Calculated properties

## Si substituting for Al at the coincidence interface of RuAl(110) with O-terminated α-quartz SiO2(0001), one solute atom per 1.26 nm², matched at 10:6 surface cells, rotated by 0°, SiO2 strained by 1.1% and -1%
r2SCAN meta-GGA results
remark: not checked against measurements; an idealized interface, with no sites tried inside the SiO2; the partner has distorted; may not be fully relaxed; the host has moments that may be an artifact; the interface was relaxed in a higher electronic state; the conductor would break within itself first; the fracture surfaces are metastable; the bare oxygen-rich face may have a lower form
free-surface segregation energy from a substitutional site in bulk RuAl (negative if bound) (solute on the RuAl fracture surface): 0.04 eV